PBEsol+SOC predicts that Ti substituting for Sc in CsScS2 in R-3m (1 in 7) has a net spin magnetization integrated over the cell of 0.999 μ_B, a largest local spin magnetic moment μ_spin of 0.673 μ_B and a maximum magnitude of the site-projected orbital moment of 0.005 μ_B.
DFT (r2SCAN) gives a neutral Sn-on-S antisite (site 1 of 8) in ZrTi2SnS8 in P3m1 (36-atom cell) a net spin magnetization integrated over the cell of 3.956 μ_B and a largest local spin magnetic moment μ_spin of 0.578 μ_B.
DFT (PBEsol) predicts that a neutral Sb vacancy defect (VSb) in ordered GaP0.25As0.5Sb0.25 in Pm, no. 6 (32-atom simulation cell) (remark: doubtful) has a net spin magnetization integrated over the cell of 0.333 μ_B and a largest local spin magnetic moment μ_spin of 0.047 μ_B.
hybrid DFT (HSE06) predicts that a vanadium substitutional on Cu in CuBC4N4 in P-43m, no. 215 (1/4 substitution) has a net spin magnetization integrated over the cell of 4 μ_B and a largest local spin magnetic moment μ_spin of 2.621 μ_B.
r2SCAN+D4 predicts that a neutral Cd vacancy defect (VCd) in ordered Cd0.25Zn0.75S0.5Se0.5 in R3m, no. 160 (32-atom simulation cell) (remark: doubtful: the moment doesn't fit the electron count, so bands are partly filled on this k-mesh) has a net spin magnetization integrated over the cell of 0.546 μ_B and a largest local spin magnetic moment μ_spin of 0.119 μ_B.
DFT (r2SCAN) gives a neutral Al vacancy defect (VAl) (site 1 of 5) in Ru2Co2PtAl5 in P4mm, no. 99 (40-atom simulation cell) (remark: doubtful) a net spin magnetization integrated over the cell of 1.624 μ_B.
DFT-LDA predicts that an Au substitutional on Sn (AuSn) in 1T-SnS2 (1/9 substitution) (remark: doubtful) has a net spin magnetization integrated over the cell of 0.333 μ_B and a largest local spin magnetic moment μ_spin of 0.101 μ_B.
r2SCAN+D3(BJ) predicts that a Sn substitutional on Ga (SnGa) (site 3 of 7) in ordered In0.125Ga0.875Te0.375Se0.625 in P3m1, no. 156 (1/21 substitution) (remark: doubtful) has a net spin magnetization integrated over the cell of 0.308 μ_B and a largest local spin magnetic moment μ_spin of 0.055 μ_B.
TASK gives a neutral F vacancy in SrCrF4 in I4/mcm (24-atom cell) a net spin magnetization integrated over the cell of 17 μ_B and a largest local spin magnetic moment μ_spin of 4.292 μ_B.
DFT (PBEsol) predicts that Mo substituting for Nb (site 2 of 2) in MgGeNb2O8 in Cm (1 in 8) has a net spin magnetization integrated over the cell of 1 μ_B.
MS1 gives a neutral Zn vacancy defect (VZn) (site 4 of 6) in ordered Cd0.25Zn0.75S0.75Te0.25 in P3m1, no. 156 (48-atom simulation cell) (remark: doubtful: the moment doesn't fit the electron count, so bands are partly filled on this k-mesh) a net spin magnetization integrated over the cell of 0.751 μ_B and a largest local spin magnetic moment μ_spin of 0.138 μ_B.
BLYP gives a neutral H vacancy defect (VH) (next to 1 P) in K2H6CoP2O8 in C2/m, no. 12 (38-atom simulation cell) a net spin magnetization integrated over the cell of 5 μ_B and a largest local spin magnetic moment μ_spin of 2.525 μ_B.
r2SCAN+D4 gives Cl substituting for S (site 3 of 6) in MgCd2Zn3S6 in P3m1 (1 in 24) (remark: doubtful) a net spin magnetization integrated over the cell of 0.000 μ_B and a largest local spin magnetic moment μ_spin of 0.000 μ_B.
DFT-LDA gives a H substitutional on O (HO) (3-fold site) in ZnWO4 in P2/c, no. 13 (1/16 substitution) a net spin magnetization integrated over the cell of 0.979 μ_B and a largest local spin magnetic moment μ_spin of 0.577 μ_B.
optB86b-vdW predicts that a Re substitutional on Pb (RePb) in rock-salt PbTe (12.5% Re doping) (remark: doubtful: the moment doesn't fit the electron count, so bands are partly filled on this k-mesh) has a net spin magnetization integrated over the cell of 0.821 μ_B and a largest local spin magnetic moment μ_spin of 0.594 μ_B.
LC-ωPBE predicts that a Re substitutional on Mg (ReMg) in zinc-blende MgSe in F-43m, no. 216 (1/27 substitution) has a net spin magnetization integrated over the cell of 1 μ_B and a largest local spin magnetic moment μ_spin of 0.729 μ_B.
DFT-LDA predicts that a Te substitutional on I (TeI) (site 1 of 2) in Na2SrSnI6 in R3, no. 146 (1/18 substitution) has a net spin magnetization integrated over the cell of 1 μ_B and a largest local spin magnetic moment μ_spin of 0.213 μ_B.
DFT (r2SCAN) gives an Ir substitutional on Nb (IrNb) in Ba2LaNbO6 in C2/m, no. 12 (1/4 substitution) a net spin magnetization integrated over the cell of 2 μ_B.
MS0 predicts that a Sb substitutional on Se (SbSe) in a sheet of In2S2Se (25% Sb doping) (remark: doubtful: the moment doesn't fit the electron count, so bands are partly filled on this k-mesh) has a net spin magnetization integrated over the cell of 0.777 μ_B and a largest local spin magnetic moment μ_spin of 0.126 μ_B.
DFT (PBEsol) predicts that neutral Cu at an interstitial site (Cu_{i}) in Cd4Zn3Te7 in Imm2, no. 44 (28-atom simulation cell) (remark: doubtful: the moment doesn't fit the electron count, so bands are partly filled on this k-mesh) has a net spin magnetization integrated over the cell of 0.704 μ_B and a largest local spin magnetic moment μ_spin of 0.130 μ_B.
rev-vdW-DF2 gives a neutral Ba vacancy defect (VBa) (site 1 of 2) in Ba3As2P in P-62m, no. 189 (36-atom simulation cell) (remark: doubtful: the moment doesn't fit the electron count, so bands are partly filled on this k-mesh) a net spin magnetization integrated over the cell of 1.696 μ_B and a largest local spin magnetic moment μ_spin of 0.116 μ_B.
DFT (r2SCAN) predicts that the neutral P self-interstitial (P_{i}) in Ga3BP4 in Amm2, no. 38 (32-atom simulation cell) has a net spin magnetization integrated over the cell of 0.936 μ_B and a largest local spin magnetic moment μ_spin of 0.139 μ_B.
r2SCAN+D3(BJ) predicts that a Sb substitutional on Se (SbSe) (next to 2 Mg and 2 Zn) in Mg3Zn3S4Se2 in Cm, no. 8 (1/6 substitution) has a net spin magnetization integrated over the cell of 1 μ_B and a largest local spin magnetic moment μ_spin of 0.314 μ_B.
DFT (PBEsol) gives Cd substituting for Ag in KAg3ZrSe4 in P-43m (8.33% Cd) (remark: doubtful: the moment doesn't fit the electron count, so bands are partly filled on this k-mesh) a net spin magnetization integrated over the cell of 0.750 μ_B and a largest local spin magnetic moment μ_spin of 0.103 μ_B.